{"formula": "ThBa₂S₄", "sg": "No. 122", "xc": "r2SCAN", "ΔE_f [eV per atom]": -2.33}
{"formula": "Bi₂SrO₆", "sg": "No. 162", "xc": "PBEsol", "ΔE_f [eV per atom]": -1.43}
{"formula": "RhSi₂₉N₄₀", "sg": "No. 6", "xc": "r2SCAN", "ΔE_f [eV per atom]": -1.18}
{"formula": "SbN", "sg": "Cmc21", "xc": "r²SCAN+rVV10", "ΔE_f [eV per atom]": 0.31}
{"formula": "ReVTaS₆", "sg": "No. 1", "xc": "r²SCAN+rVV10", "ΔE_f [eV per atom]": -1.02}
{"formula": "GaMgY", "sg": "No. 189", "xc": "r2SCAN", "ΔE_f [eV per atom]": -0.58}
{"formula": "Tl2Cu2ZrTe4", "sg": "C222", "xc": "r²SCAN+rVV10", "ΔE_f [eV per atom]": -0.48}
{"formula": "In₃ScS₆", "sg": "No. 148", "case": "NSP calculation", "xc": "r²SCAN+rVV10", "ΔE_f [eV per atom]": -1.12}
{"formula": "Cu₂PtSc₃", "sg": "No. 164", "xc": "r2SCAN", "ΔE_f [eV per atom]": -0.65}
{"formula": "Zr35Ti36NiAl36", "sg": "R-3m", "xc": "r2SCAN", "ΔE_f [eV per atom]": -0.35}
{"formula": "AlIn₃Sr₃", "sg": "No. 12", "xc": "r²SCAN+rVV10", "ΔE_f [eV per atom]": -0.50}
{"formula": "Cs₂GeTe₃O₁₂", "sg": "No. 166", "xc": "HSE06", "ΔE_f [eV per atom]": -1.28}
{"formula": "high-pressure clinoenstatite (MgSiO3)", "sg": "C2/c", "xc": "r²SCAN+U", "ΔE_f [eV per atom]": -3.15, "lab value": "MgSiO3 (I): formation enthalpy = -1548.9 kJ/mol (298.15 K, HF solution calorimetry)"}
{"formula": "ThPdTe₂", "sg": "No. 156", "xc": "r²SCAN+rVV10", "ΔE_f [eV per atom]": -1.08}
{"formula": "Ag3PTe4", "sg": "Pmn21", "xc": "r²SCANh", "ΔE_f [eV per atom]": -0.04}
{"formula": "Pb₂SrBaO₆", "sg": "No. 26", "xc": "r2SCAN", "ΔE_f [eV per atom]": -1.92}
{"formula": "Ca₂GeS₄", "sg": "No. 62", "xc": "HSE06", "ΔE_f [eV per atom]": -1.54}
{"formula": "MoZrN", "sg": "No. 129", "xc": "r2SCAN", "ΔE_f [eV per atom]": -1.28}
{"formula": "SnCe₄Na₄Rb₇F₂₄", "sg": "No. 1", "xc": "r²SCAN+U", "ΔE_f [eV per atom]": -3.43}
{"formula": "In₃Pd₂Gd₃", "sg": "No. 189", "xc": "r2SCAN", "ΔE_f [eV per atom]": -0.76}
{"formula": "BiNdCaBaO₆", "sg": "No. 2", "xc": "r2SCAN", "ΔE_f [eV per atom]": -2.56}
{"formula": "PtFe₇Se₁₆", "sg": "No. 148", "xc": "r2SCAN", "ΔE_f [eV per atom]": -0.25}
{"formula": "OsMo₅Ta₆", "sg": "No. 71", "xc": "r²SCAN+rVV10", "ΔE_f [eV per atom]": -0.30}
{"formula": "hexagonal delafossite FeAgO₂", "xc": "r²SCAN+U", "ΔE_f [eV per atom]": -1.17}